First-principles data

formula; symmetry; system; method; remark; result
SnSeTe; -; sheet; r2SCAN meta-GGA; doubtful; ionisation energy 5.68 eV
Ir4Cd; R-3m; +1.5% biaxial strain in the (0001) plane; r2SCAN meta-GGA; -; "D(E) averaged from about 0.2 eV below to about 0.2 eV above EF 0.905 states/eV per atom; total energy per atom referenced to zero strain 12.27 meV/atom; average in-plane stress (tensile positive) 8.367 GPa"